Crystal	Space group	Case	Method	Remark	Result	measured
In2Zn2CdO6	R3m	Au_{Zn} defect (site 1 of 2), 1 in 8	vdW-DF-cx	doubtful: the moment doesn't fit the electron count, so bands are partly filled on this k-mesh	net spin moment of the cell 0.556 μB; largest spin moment on one atom 0.233 μB	-
In2PSb	R3m	-	DFT (PBEsol)	-	lattice constant a 4.378 Å; lattice constant c 21.58 Å	-
CuAu-ordered AlGaN2	P-4m2	-	PBEsol+D3	-	calculated band gap 2.97 eV	-
Sc2Ge2Te5	P-3m1	Sb_{Te} defect (next to 3 Sc), 1 in 20	rev-vdW-DF2	-	substitution energy 1.95 eV	-
CSi3	P3m1	-	DFT (PBE)	-	density of states within about 0.4 eV of the Fermi level 0.191 states/eV per atom	-
La2AgCuSi2	P-6m2	Cd substituting for Ag, 1 in 4	DFT (PBEsol)	-	lattice constant a 4.261 Å; lattice constant c 8.401 Å; mean distance from the doped site to its 3 nearest neighbours 2.504 Å; change in volume per atom 0.841 %	-
Hg2Cd2SeTe3(11-20) slab	P3m1	6.8 Å film	DFT (PBEsol)	-	ionization energy 5.39 eV	-
PdPtSi2(010) slab	Pmc2_1	6.0 Å film	DFT (PBEsol)	-	mean distance to the nearest neighbour 2.375 Å; distance between the film's outermost nuclei 4.702 Å; shortest distance between two atoms 2.344 Å	-
rock-salt YN	Fm-3m	-	DFT (PBE)	-	calculated band gap 0.20 eV	band gap 1.5 eV
Cs3RbSe6	Cm	-	rSCAN	doubtful: it includes the strain energy of another functional's geometry	formation energy -0.93 eV per atom	-
HfTiO4	P-421m	(100) surface, 4.7 Å film	DFT (PBEsol)	-	mean distance to the nearest neighbour 1.856 Å; distance between the film's outermost nuclei 4.251 Å; shortest distance between two atoms 1.813 Å	-
GaInSe2	P3m1	-	PBE+D3(BJ)	-	hole mass (harmonic mean over directions) 0.126 m_e	-
Ga4B2Sb3P3	P1	-	HSEsol	doubtful: it includes the strain energy of another functional's geometry	energy of mixing from Ga2BP3 and Ga2BSb3 in the Cc structure 91.32 meV/atom	-
SnGeSi(100) slab	Imm2	4.1 Å film, hydrogen-capped	r2SCAN meta-GGA	-	electron affinity 2.97 eV	-
WGeSi	I4mm	(100) surface, 6.5 Å film	r2SCAN+SOC	doubtful: it includes the strain energy of another functional's geometry	surface energy 2.45 J/m²	-
Cu3Co	Pm-3m	-	EAM (force field)	-	transverse speed of sound in a polycrystal 2.503 km/s; elastic Debye temperature 367.9 K	-